First-principles data

compound & symmetry & system & functional & remark & avg. 1NN radial relaxation around the defect (+ outward, − inward) [angstrom] & max. displacement of host atoms [angstrom] \\
\hline
Pb4TeSe3 & Pm-3m & neutral Te vacancy, 32-atom cell & GGA-PBEsol & - & -0.164 & 0.164 \\
W2SSeTe2 & P3m1 & neutral W vacancy (next to 3 S and 3 Te), 24-atom cell & r2SCAN+rVV10 & - & 0.003 & 0.362 \\
BaO9Sr2Ti3 & P4/mmm & neutral Sr monovacancy (V_Sr), simulation box of 30 atoms & r²SCAN & doubtful: the cell's symmetry or starting geometry may have kept it from a lower structure & 0.046 & 0.100 \\
InAlO3 & P63/mmc & neutral O vacancy (3-fold site), 30-atom cell & GGA-PBEsol & - & 0.000 & 0.042 \\
In3GaAl2Sb6 & P-4m2 & neutral Al vacancy, 24-atom cell & GGA-PBEsol & - & -0.350 & 0.380 \\
HfO4Si & Cmmm & neutral Si monovacancy (V_Si), simulation box of 24 atoms & GGA-PBE & - & 0.337 & 0.521 \\
marcasite FeS2 & - & neutral S-on-Fe antisite (S_Fe), biaxially strained by +2% in the (001) plane, cell of 24 atoms & GGA-PBE & - & 0.157 & 0.163 \\
NiPdSi & P31m & neutral Si monovacancy (V_Si) (next to 6 Ni and 3 Pd), simulation box of 27 atoms & GGA-PBE & - & -0.040 & 0.058 \\
C3MoW2 & P-6m2 & neutral C monovacancy (V_C) (next to 3 Mo and 3 W), simulation box of 24 atoms & r²SCAN & - & 0.015 & 0.030 \\
F4InTi & P-43m & neutral Ti monovacancy (V_Ti), simulation box of 24 atoms & GGA-PBEsol & - & 2.220 & 2.220 \\
MoRu3 & P63/mmc & neutral Ru monovacancy (V_Ru), simulation box of 24 atoms & r²SCAN & - & -0.012 & 0.050 \\
AsIn2Sb & P-4m2 & neutral In monovacancy (V_In), simulation box of 32 atoms & GGA-PBEsol & - & -0.456 & 0.595 \\
SSb2SeTe & R3m & neutral Te-on-S antisite (Te_S), simulation box of 35 atoms & PBE+D3(BJ) & - & 0.097 & 0.109 \\
CdHgTe3Zn & P3m1 & neutral Cd monovacancy (V_Cd), simulation box of 24 atoms & r²SCAN & - & -0.252 & 0.320 \\
BaO3Zr & I4/mcm & neutral Ba monovacancy (V_Ba), simulation box of 30 atoms & GGA-PBE & - & 0.071 & 0.138 \\
beta-FeB & Pnma & neutral Fe vacancy, 32-atom cell & GGA-PBE & - & -0.040 & 0.093 \\
2H-S2W & - & neutral S monovacancy (V_S), biaxially strained by +2% in the (0001) plane, cell of 24 atoms & PBE+D3(BJ) & - & -0.040 & 0.044 \\
InGa3Sb4 & P-43m & neutral Ga-on-Sb antisite, 32-atom cell & GGA-PBE & - & -0.176 & 0.212 \\
Co7Ge6Ti4 & Im-3m & neutral Ti-on-Co antisite (Ti_Co) (6-fold site), simulation box of 34 atoms & LDA & - & 0.075 & 0.080 \\
GePd4Si & P-6 & neutral Si monovacancy (V_Si) (site 1 of 2), simulation box of 36 atoms & GGA-PBEsol & - & 0.034 & 0.179 \\
GeSi3Ti4 & Fmmm & neutral Ge-on-Ti antisite (Ge_Ti) (site 2 of 2), simulation box of 32 atoms & GGA-PBE & - & 0.029 & 0.195 \\
CuRh2S4 & I41/amd & neutral Cu monovacancy (V_Cu), simulation box of 28 atoms & GGA-PBE & - & 0.004 & 0.038 \\
N3Nb2Ta & P-6m2 & neutral Nb monovacancy (V_Nb), simulation box of 24 atoms & GGA-PBE & - & 0.087 & 0.118 \\
CHfN4Zr4 & C2/m & neutral N monovacancy (V_N) (next to 3 Hf and 3 Zr), simulation box of 30 atoms & LDA & - & 0.071 & 0.076 \\
MgZnSe2 & P3m1 & neutral Zn vacancy (site 1 of 3), 36-atom cell & GGA-PBEsol & - & -0.087 & 0.289 \\
CuAu-ordered AlGaAs2 & P-4m2 & neutral Ga vacancy, 32-atom cell & GGA-PBE & - & -0.135 & 0.135 \\
Cd3S2Se & Cm & neutral Se monovacancy (V_Se) (site 1 of 2), simulation box of 36 atoms & GGA-PBEsol & - & -0.361 & 0.719 \\
Pb5Se4Te & C2/m & neutral Se-on-Pb antisite (Se_Pb) (site 1 of 3), simulation box of 30 atoms & GGA-PBEsol & - & -0.059 & 0.329 \\
AlInNSb & R3m & neutral Al-on-Sb antisite (Al_Sb), simulation box of 28 atoms & LDA & - & -0.163 & 0.643 \\
GeHfO4 & I41/a & neutral Ge monovacancy (V_Ge), simulation box of 24 atoms & GGA-PBE & - & 0.186 & 0.199 \\
Se2Zr & Pca21 & neutral Zr monovacancy (V_Zr), simulation box of 24 atoms & GGA-PBEsol & - & 0.129 & 0.654 \\
Al3As2P & Imm2 & neutral Al monovacancy (V_Al) (next to 3 As and 1 P), simulation box of 54 atoms & r²SCAN & - & -0.036 & 0.068 \\